{"formula": "amorphous In-Ga oxide (In:Ga = 2:1)", "case": "O atom (bonded to 3 In and 1 Ga at 1.98 to 2.32 Å), defect-free, quenched sample 8", "xc": "r2SCAN with semicore states", "remark": "such values missed their lab check; a learned potential made the glass", "quadrupole coupling C_Q of ¹⁷O [MHz]": 3.02}
{"formula": "reaction dmap* → CH3CHCH2N(CH3)CH3* + O* on Ni/Si-terminated NiSi(010) (axes b < a < c)", "case": "dmap: 1-dimethylamino-2-propoxide", "xc": "optB88-vdW//rev-vdW-DF2", "remark": "not checked against measurements", "reaction energy (each species adsorbed separately) [eV]": -1.22}
{"formula": "gas-phase abstraction W((CH3)3CN)2(N(CH3)2)2 + H → W((CH3)3CN)2(CH3NCH2)(N(CH3)2) + H2", "xc": "PW6B95-D3(BJ)//ωB97X-D3(BJ)", "remark": "the same calculation in ωB97M-V missed its lab check on transition metals' reaction enthalpies", "reaction enthalpy at 298 K [kJ/mol]": -63.7}
{"formula": "amorphous indium gallium zinc oxide with an atomic ratio of In:Ga:Zn = 4:1:1", "case": "Zn atom (bonded to 4 O; 3.17 Å from the defect) at interstitial H (charge -1; as H on metal; nearest metals Zn at 1.8 Å, In at 1.8 Å, Zn at 3.2 Å, Ga at 3.4 Å and Ga at 3.7 Å)", "xc": "r2SCAN", "remark": "such values missed their lab check; a learned potential made the glass; usually not the lowest form at this charge; includes a lasting rearrangement of the glass", "quadrupole coupling C_Q of ⁶⁷Zn [MHz]": -28.1, "field-gradient asymmetry η": 0.36}
{"formula": "monoclinic hafnium(IV) oxide", "case": "S_{O}–V_{O} complex, energetically preferred configuration in each charge state", "xc": "DD-r2SCAN", "remark": "its two charges lie on unlike sites or axes; not checked against measurements", "transition level above valence band (+2/+1) [eV]": 4.71, "pressure coefficient of the transition level's height above the valence band (+2/+1) [meV/GPa]": -41, "pressure coefficient of the transition level's depth below the conduction band (+2/+1) [meV/GPa]": 49}
{"formula": "amorphous gallium zinc oxide with an atomic Ga:Zn ratio of 2:1", "case": "Ga atom (bonded to 4 O; 3.46 Å from the defect) at interstitial H (charge +1; as a hydroxyl; nearest metals Ga at 2.3 Å, Zn at 2.6 Å, Zn at 2.6 Å, Ga at 3.0 Å and Zn at 3.3 Å)", "xc": "HSE06 on r2SCAN geometries", "remark": "such values missed their lab check; a learned potential made the glass", "quadrupole coupling C_Q of ⁷¹Ga [MHz]": -24.7}
{"formula": "shorted FeCAP made of (001)-oriented Pca21 Hf0.5Zr0.5O2 and V(111) electrodes", "case": "8 cation planes thick, ordered alloy, bcc V strained to fit the film, abrupt single-domain model, polarization counted from cubic fluorite, at the interface that the polarization points away from", "xc": "r2SCAN+rVV10", "remark": "not checked against measurements; an electrode reconstructed", "distance from the film's outermost cations to the electrode's first plane [Å]": 2.21, "buckling of the electrode's first plane [Å]": 0.39, "Bader charge of the nearer half of the electrode [e/nm²]": 4.81, "mean Bader charge of the film's outermost O [e]": -1.34, "greatest height of the film's O beyond its outermost cations [Å]": 1.95}
{"formula": "B diffusion along the Σ7 (321)[-111] symmetric tilt grain boundary in fcc Ir", "xc": "RPBE", "remark": "the same calculation in r2SCAN missed its lab check", "segregation energy from its most stable site in bulk Ir (negative if bound) [eV]": -1.48}
{"formula": "α-quartz SiO2(10-10) surface with 7.6 vicinal silanols/nm²", "case": "band of the bend of OH bonded to Si (one mode per cell) at the reacting site before the step O-H* + SiMe3(NMe2) → O-SiMe3* + HNMe2, cell covering 1.3 square nanometres", "xc": "rev-vdW-DF2", "remark": "such values missed their lab check in r2SCAN+rVV10", "harmonic wavenumber [cm-1]": 987}
{"formula": "In at the Mo(110)/β-Si3N4(0001) coincidence interface", "case": "substituting on the most compressed Mo site, one solute atom per 1.05 nm², matched at 15:2 surface cells, rotated by 19.5°, Si3N4 strained by 3.6% and 1.5%", "xc": "r2SCAN", "remark": "not checked against measurements; an idealized interface, with no sites tried inside the Si3N4", "segregation energy from a substitutional site in bulk Mo (negative if bound) [eV]": 0.68}
{"formula": "dissociation of adsorbed BH2OC(CH3)(CHC(CH3)(O)) into acac* and BH2* on Ru(0001)", "case": "acac: acetylacetonate", "xc": "harmonic transition-state theory on RPBE//rev-vdW-DF2", "remark": "a lower, chelated state may have been missed", "log10 of the forward rate constant in s⁻¹ (200 °C)": 2.7, "log10 of the forward rate constant in s⁻¹ (300 °C)": 4.6, "log10 of the forward rate constant in s⁻¹ (400 °C)": 5.9}
{"formula": "Ga–O scission by H3PO4(aq) in a cluster model of In, Ga, Zn or Sn oxide such as IGZO or ITO (Ga(OH)2(H2O)–OIn(OH)2(H2O))", "case": "explicit solvation by 3 further H2O, 1 mol dm⁻³ etchant, mechanism in which the metal first coordinates the new ligand", "xc": "ωB97M-V/C-PCM//B3LYP-D4", "remark": "this method missed its lab check; includes the metal's uptake of water; the metal may hold too few waters; forms with a further bridge, which can be much lower, were left out", "Gibbs energy of the reactant complex relative to the separated reactants (25 °C) [kJ/mol]": -94.0, "Gibbs energy of the first transition state relative to the separated reactants (Ga-O forms and H transfer, 25 °C) [kJ/mol]": -83.3, "Gibbs energy of the intermediate relative to the separated reactants (with the bond whole and a new group other than water on the metal, 25 °C) [kJ/mol]": -107.8, "Gibbs energy of the second transition state relative to the separated reactants (Ga-O breaks, 25 °C) [kJ/mol]": -69.3, "Gibbs energy of the product complex relative to the separated reactants (25 °C) [kJ/mol]": -87.6}
{"formula": "hydroxylated hexagonal La2O3(0001) surface with 10.0 OH/nm²", "case": "band of the bend of OH bonded to three La (the highest in wavenumber of 4 such; one mode per cell) at the reacting site after the step O-H* + O-HfCl3* → (O)2HfCl2* + HCl (earlier: HfCl4 binds at O-H and loses Cl as HCl), cell covering 1.2 square nanometres", "xc": "r2SCAN+rVV10", "remark": "such values missed their lab check in r2SCAN+rVV10; one of several forms of this termination; the product may have lower forms", "harmonic wavenumber [cm-1]": 849, "harmonic wavenumber with D in place of H [cm-1]": 619}
{"formula": "diffusion of the pair of substitutional S and a vacancy on Co sites along the Σ11 (113)[1-10] symmetric tilt grain boundary in fluorite CoSi2", "xc": "r2SCAN", "remark": "not checked against measurements; not relaxed in its magnetic state", "segregation energy from the same defect in bulk CoSi2 (negative if bound) [eV]": -2.53}
{"formula": "monoclinic zirconium(IV) oxide", "case": "Y_{Zr}–H_{i} complex, charge +1, spin 1/2, about C1 symmetry, nucleus: Zr with 7 O at 2.08 to 2.19 Å, 2.08 Å from the atom with the most spin", "xc": "HSE06", "remark": "a lower, rearranged state exists; the isotropic part is numerically unsure by about 3 MHz; the isotropic part lacks core polarization", "principal ⁹¹Zr hyperfine value (smallest in size) [MHz]": 11.0, "principal ⁹¹Zr hyperfine value (middle in size) [MHz]": 12.8, "principal ⁹¹Zr hyperfine value (largest in size) [MHz]": 14.0}
{"formula": "amorphous In-Ga-Zn oxide (In:Ga:Zn = 5:1:6)", "case": "In atom (bonded to 5 O at 2.13 to 2.33 Å), defect-free, quenched sample 5", "xc": "LAK on r2SCAN geometries", "remark": "such values missed their lab check, which had only other elements; a learned potential made the glass", "quadrupole coupling C_Q of ¹¹⁵In [MHz]": -122}
{"formula": "interstitial Zn in amorphous Ru50Ta50", "case": "geometry-optimized from the largest cavities, site average", "xc": "r2SCAN", "remark": "not checked against measurements; a learned potential made the glass; some hops end in hardly any well", "solution energy at the easiest hop's saddle (against bulk Zn) [eV]": 1.52}
{"formula": "trigonal HfS2 (hafnium(IV) sulfide)", "sg": "P-3m1", "case": "1T polytype, shear on the (0001) plane along [-1100], all other stress components relaxed", "xc": "rev-vdW-DF2", "remark": "the indices depend on the axes' setting, which may be turned 180° about c from the usual one", "true shear stress (at 14% shear strain) [GPa]": 0.89, "true shear stress (at 17.5% shear strain) [GPa]": 0.77}
{"formula": "AlHI* → AlH* + I* step on the (101) face of Al/Cu-terminated θ-CuAl2", "xc": "rev-vdW-DF2", "Al-I distance in the transition state (breaking bond) [Å]": 2.89, "magnitude of the transition state's imaginary frequency (rigid slab) [cm-1]": 20, "net Bader charge on the adsorbate in the transition state [e]": -0.45, "zero-point correction to the forward barrier [eV]": 0.00}
{"formula": "unfunctionalized (10-10) face of ZnO in the wurtzite structure", "case": "surface Zn atom (bonded to 3 O, and to C of the adsorbate; 0.3 Å above the adsorbate-free surface's top heavy atom; one of 2 alike) beside the adsorbed product of the step AlMe2* → AlMe* + Me* (earlier: AlMe3 monomer dissociates at its bond to Me), surface coverage 0.75 nm⁻²", "xc": "r2SCAN ΔSCF on r2SCAN+rVV10 geometries", "remark": "its lab check passed, but had no case like this; the product may have lower forms", "core-level Zn 2p3/2 binding-energy shift (relative to the substrate's own line) [eV]": 0.02, "initial-state part of the Zn 2p3/2 shift (relative to the substrate's own line) [eV]": 0.10, "final-state (screening) part of the Zn 2p3/2 shift (relative to the substrate's own line) [eV]": -0.08}
{"formula": "Si(111), with one OH on each top Si atom", "case": "ordered monolayer of the aminosilane C14H16F17NSi (O-H* + R-SiMe2(NMe2) → O-SiMe2R* + HNMe2, R = 1H,1H,2H,2H-perfluorodecyl)", "xc": "optB88-vdW on rev-vdW-DF2 geometries", "remark": "this kind of calculation missed its lab check", "packing density with the lowest energy per molecule (out of 2.23, 2.61 and 3.13) [molecules/nm²]": 2.23}
{"formula": "splitting of surface-bound Si3H8 into adsorbed SiH3SiH2SiH2 and one hydrogen adatom on the silicon-terminated (10-12) face of NbSi2 precovered with 6.5 bromine atoms per square nanometer", "case": "1.53 nm² of surface per periodic cell", "xc": "harmonic transition-state theory on r2SCAN+rVV10//rev-vdW-DF2", "remark": "the same calculation in rev-vdW-DF2 missed its lab check on clean surfaces' barriers; the surface itself rearranges; the layer rearranges into a higher form than its reference, and a lower one may exist; the barrier may be far too high, as the top wasn't joined to the reactant; getting through the layer probably has a higher barrier; no saddle, as the path falls straight to the products", "log10 of the reaction probability per collision from the gas (300 °C, if the layer doesn't block it)": -5.7}
{"formula": "gas-phase reaction WCl5 + Si(NH2)(OSiH3)3 → W(NHSi(OSiH3)3)Cl4 + HCl", "case": "second reactant: a molecular model of an amino group on oxide; surface modeled: silicon oxynitride", "xc": "ωB97X-D3(BJ)", "W-N distance (new bond in the first product) [Å]": 1.89, "W-N Mayer bond order (new bond in the first product)": 1.34, "Hirshfeld charge on the W in the first product [e]": 0.57, "H-Cl distance (new bond in the second product) [Å]": 1.28, "H-Cl Mayer bond order (new bond in the second product)": 0.99}
{"formula": "CuAu-type In0.5Ga0.5As", "case": "S_{As}–V_{Ga} complex, net charge -2 e, In/Ga ordering on alternate (001) planes, unlike the near-random real alloy", "xc": "r2SCAN", "remark": "such values missed their lab check; one k-point can split like atoms by about 0.3 eV", "initial-state As 3d binding-energy shift from the perfect crystal (mean over 2 atoms 2.9 Å from the defect's centre) [eV]": -0.97, "initial-state As 3d binding-energy shift from the perfect crystal (one atom 3.1 Å from the defect's centre) [eV]": -0.96, "initial-state As 3d binding-energy shift from the perfect crystal (mean over 2 atoms 4.1 Å from the defect's centre) [eV]": -0.35, "initial-state As 3d binding-energy shift from the perfect crystal (one atom 5.2 Å from the defect's centre) [eV]": -0.28}
{"formula": "amorphous In-Ga oxide (In:Ga = 1:5)", "case": "Ga atom (bonded to 5 O; 3.12 Å from the defect) at interstitial H (charge -1; as H on metal; nearest metals Ga at 1.6 Å, Ga at 1.7 Å, Ga at 2.7 Å, Ga at 3.1 Å and Ga at 3.1 Å)", "xc": "LAK on r2SCAN geometries", "remark": "such values missed their lab check; a learned potential made the glass; usually not the lowest form at this charge", "quadrupole coupling C_Q of ⁷¹Ga [MHz]": -14.5}
{"formula": "amorphous In2O3", "case": "In atom (with a share of the trapped electrons; neighbours O at 2.16, 2.17, 2.18 and 2.26 Å; nearest metal In at 2.92 Å; 2.58 Å from the defect) at interstitial H (charge -1; as a hydroxyl; nearest metals In at 2.6 Å, In at 2.7 Å, In at 2.7 Å, In at 2.7 Å and In at 2.9 Å)", "xc": "r2SCAN", "remark": "not checked against measurements; a learned potential made the glass; it may ionize in a larger cell; metals trap two of the electrons, and in HSE06 such forms are almost never as stable as charge +1; without the cell's charged background, about 0.2 eV higher per unit of positive charge; with the core hole its sign may differ", "initial-state In 1s binding-energy shift (relative to its element's mean in the defect-free film) [eV]": 0.47, "initial-state In 1s binding-energy shift (relative to the same atom without the defect) [eV]": 0.52}
{"formula": "β-Si3N4", "sg": "P63/m", "case": "B on Si's site next to a vacancy of N, on the N site with 3 Si neighbours at a mean 1.73 Å, net spin 0 μB at charge 0 and 1 μB at charge -1", "xc": "DD-r2SCAN", "remark": "one charge is never the lowest (negative U)", "mass-weighted displacement ΔQ between the charge states (0/-1) [amu^½ Å]": 1.76, "largest displacement of an atom between the charge states (0/-1) [Å]": 0.22}
{"formula": "chd adsorbed on Rh(111) precovered with 2.5 Me-amd per nm²", "case": "1.57 nm² cell, Me-amd: N,N'-dimethylacetamidinate, chd: 1,3-cyclohexadiene", "xc": "RPBE//rev-vdW-DF2", "remark": "the same calculation in rev-vdW-DF2 missed its lab check on clean surfaces", "adsorption energy (negative if bound) [eV]": 1.27}
{"formula": "Re adatom on bare InP(110)", "case": "reactive adsorption included", "xc": "HSE06+D3(BJ)//r2SCAN+rVV10", "remark": "the same calculation in r2SCAN+rVV10 missed its lab check; it reacts with the surface, and a lower structure may well be missing", "binding energy against the free atom (positive if bound) [eV]": 3.92}
{"formula": "trigonal Al3 Ni2", "sg": "P-3m1", "case": "Ti diffusing by the vacancy mechanism, Ni-site substitutional–vacancy pair, vacancy also on the Ni site", "xc": "RPBE on r2SCAN geometries", "remark": "not checked against measurements; an upper bound; activation energies built on it missed their lab check", "migration barrier (within the (001) plane) [eV]": 2.18, "upper bound on the migration barrier (in all three dimensions) [eV]": 2.71, "top of the highest hop in which the guest moves (above the lowest guest-vacancy pair) [eV]": 1.84}
{"formula": "anatase TiO2(101), bare", "case": "reaction SiCl4 → SiCl3* + Cl* (dissociative adsorption), calculated in a cell of 1.16 square nanometers", "xc": "r2SCAN+rVV10", "zero-point correction to the activation barrier (from the adsorbed state) [eV]": -0.02, "zero-point correction to the transition-state energy (relative to the separated reactants) [eV]": 0.00, "zero-point correction to the adsorption energy before reaction [eV]": 0.02, "zero-point correction to the reaction energy (from the separated reactants to the product) [eV]": 0.02}
{"formula": "a-HfAl2O5", "case": "one N2 molecule", "xc": "transition-state theory on PBE0-D3(BJ) on r2SCAN+rVV10 geometries", "remark": "not checked against measurements; a learned potential made the glass; for the intact gas, which may also react with the glass; uncertain by an order of magnitude or more; a real film may be far more permeable; in some cells the gas is partly an ion, which semilocal DFT favours, or one of the path's saddles is unconfirmed, so the barrier may be too low, or a lower path may be missing, or the gas reacts beyond the saddle", "log10 of the permeability in mol/(m s Pa) (dilute gas, 25 °C, median over 5 cells)": -99.3, "log10 of the permeability in mol/(m s Pa) (dilute gas, 200 °C, median over 5 cells)": -68.6, "log10 of the permeability in mol/(m s Pa) (dilute gas, 400 °C, median over 5 cells)": -52.9}